First-principles data

| crystal | system | method | remark | +1/0 trap level above the In0.5Ga0.5As valence band edge [eV] |
|---|---|---|---|---|
| an In vacancy near the interface of Al2O3 on In0.5Ga0.5As(110) | 2.6 Å into the In0.5Ga0.5As from interface 2, the lower (110) face of In0.5Ga0.5As against Al2O3, at a site bonded to 4 As | HISS | one site in one model; one charge is only metastable; the defect moves or rebonds away from this site; includes a wider rearrangement of the stack; the same calculation in HSE06 missed its lab check | 1.12 |